Calculated properties

[B3LYP] HgCl2 [Pnma], on the r2SCAN+rVV10 structure (remark: it relaxed far from the starting structure): calculated bandgap energy = 4.38 eV; vs observed: band gap 4.4 eV